Simulation summary

| Formula | Space group | Theory | Result |
|---|---|---|---|
| SrCa2PdPt8 | R-3m | r²SCAN | ΔHf -0.79 eV atom⁻¹ |
| Ce5Tl3 | I4/mcm | r²SCAN | 5d orbital population per Ce atom (occupied states) 2.0; centre of gravity of the occupied Ce 5d states with respect to the Fermi energy -1.29 eV; 4f orbital population per Ce atom (occupied states) 1.2; centre of gravity of the occupied Ce 4f states with respect to the Fermi energy -0.42 eV; 6s orbital population per Tl atom (occupied states) 1.3; centre of gravity of the occupied Tl 6s states with respect to the Fermi energy -6.50 eV |
| Mg3Pd2In4 | C2/m | r²SCAN | volume per atom 21.2 A^3/atom |
| Ca4Mg3Ir2 | C2/m | r²SCAN | ε′(633 nm) -5.7; imaginary part of the relative permittivity at 633 nm 11 |
| La3PuO6 | R-3 | r2SCAN+U | saturation magnetisation μ_0M_s 0.32 T |
| Cu7Cd4As | Pnnm | r²SCAN | mean atoms-in-molecules (AIM) basin volume for Cu 12.9 Å3; mean atoms-in-molecules (AIM) basin volume for Cd 17.2 Å3; mean atoms-in-molecules (AIM) basin volume for As 18.4 Å3 |
| K2AuH3 | C2/c | r²SCAN | CBM effective mass 0.45 m_e |
| MnMoN2 | Pbcm | r²SCAN | mean-field ordering temperature 878 K; Curie–Weiss temperature -1530 K; bandwidth of the spin-wave dispersion 106 meV; maximum spin-wave velocity 31 km s⁻¹; minimum magnon velocity v_min 14 km s⁻¹ |
| FeWO4 | Cmmm | r2SCAN+U | electron DOS mass mde 3.7 m_e; effective conduction band density of states (300 K) 1.8e+20 per cm³; energy separation to the next conduction band of the same spin 0.02 eV; mh* 1.0 m_e; mdh* 3.3 m_e; effective valence band density of states (300 K) 1.5e+20 per cm³ |
| Fr2P3 | Fmmm | r2SCAN+rVV10 | convex hull distance ΔE_hull 0.0 meV/atom; crystal density 4.88 g cm⁻³; formation enthalpy with spin-orbit coupling -0.568 eV atom⁻¹ |
| RbAgTiF6 | P312 | HSE06 | theoretical Eg (direct) 4.66 eV; theoretical Eg (with SOC) 4.54 eV; theoretical Eg^dir (with SOC) 4.54 eV |
| Mn2RhPt | P4/mmm | r²SCAN | ΔHf -0.60 eV atom⁻¹ |